Calculated properties

compound & system & theory & remark & electromechanical coupling coefficient k_t² [%] \\
\hline
wurtzite Al0.75Sc0.25N with Lu on 12.5% of the cation sites & stress-free, one quasi-random Al30Sc12Lu6N48 cell & DFT-LDA & the same calculation in r2SCAN+rVV10 missed its lab check & 27.0 \\
wurtzite AlN with Ca on 16.7% of the cation sites and V on 8.33% of the cation sites & stress-free, one quasi-random Al36Ca8V4N48 cell & r2SCAN+rVV10 & this method missed its lab check & 7.4 \\
wurtzite AlN with Y on 16.7% of the cation sites & (0001) film at -1% biaxial strain, one quasi-random Al40Y8N48 cell & DFT-LDA & the same calculation in r2SCAN+rVV10 missed its lab check & 9.2 \\
wurtzite AlN doped with 33.3% Gd on the cation sites & (0001) epitaxial film, +3% biaxial strain, alloy modeled by one Al₃₂Gd₁₆N₄₈ SQS & DFT-LDA & the same calculation in r2SCAN+rVV10 missed its lab check & 18.3 \\
wurtzite Al0.67Sc0.33N with Gd on 12.5% of the cation sites & stress-free, one quasi-random Al26Sc16Gd6N48 cell & HSE & the same calculation in r2SCAN+rVV10 missed its lab check & 21.6 \\
wurtzite AlN with Ca on 8.33% of the cation sites and Si on 8.33% of the cation sites & (0001) film at +1% biaxial strain, one quasi-random Al40Ca4Si4N48 cell & GGA-PBEsol & the same calculation in r2SCAN+rVV10 missed its lab check & 10.6 \\
wurtzite GaN with La on 4.17% of the cation sites & stress-free, one quasi-random Ga46La2N48 cell & r2SCAN+rVV10 & not checked against measurements & 1.9 \\
wurtzite ZnO doped with 8.33% Ca on the cation sites & (0001) epitaxial film, -2% biaxial strain, alloy modeled by one Zn₄₄Ca₄O₄₈ SQS & GGA-PBEsol & not checked against measurements & 5.3 \\
Ca and Hf co-doped wurtzite GaN (25% and 25% of cation sites, respectively) & zero pressure, one Ga₂₄Ca₁₂Hf₁₂N₄₈ SQS & r2SCAN+rVV10 & not checked against measurements & 17.0 \\
wurtzite AlN with Mg on 8.33% of the cation sites and Zr on 8.33% of the cation sites & (0001) film at -2% biaxial strain, one quasi-random Al40Mg4Zr4N48 cell & GGA-PBEsol & the same calculation in r2SCAN+rVV10 missed its lab check & 6.8 \\
wurtzite Al₀.₇₅Sc₀.₂₅N doped with 16.7% Y on the cation sites & (0001) epitaxial film, -1% biaxial strain, alloy modeled by one Al₂₈Sc₁₂Y₈N₄₈ SQS & DFT-LDA & the same calculation in r2SCAN+rVV10 missed its lab check & 20.9 \\
wurtzite AlN doped with 16.7% In on the cation sites & (0001) epitaxial film, -3% biaxial strain, alloy modeled by one Al₄₀In₈N₄₈ SQS & r2SCAN+rVV10 & this method missed its lab check & 2.3 \\
wurtzite GaN doped with 33.3% Y on the cation sites & (0001) epitaxial film, +2% biaxial strain, alloy modeled by one Ga₃₂Y₁₆N₄₈ SQS & r²SCAN & not checked against measurements & 13.0 \\
wurtzite ZnO with Si on 4.17% of the cation sites and compensating vacancies on 4.17% of the cation sites & stress-free, one quasi-random Zn44Si2O48 cell & HSE & not checked against measurements & 6.4 \\
wurtzite AlN doped with 16.7% Lu on the cation sites & (0001) epitaxial film, -1% biaxial strain, alloy modeled by one Al₄₀Lu₈N₄₈ SQS & DFT-LDA & the same calculation in r2SCAN+rVV10 missed its lab check & 9.5 \\
wurtzite GaN doped with 33.3% La on the cation sites & (0001) epitaxial film, -1% biaxial strain, alloy modeled by one Ga₃₂La₁₆N₄₈ SQS & r2SCAN+rVV10 & not checked against measurements & 1.2 \\